DFT results

Task: estimate the PBE result for Pt2GeSi (P4/mmm) (lattice fixed to that of Ru2GeSi).
Answer: mean NN distance 2.587 Å and mean distance between the platinum site and the 8 closest atoms 2.587 Å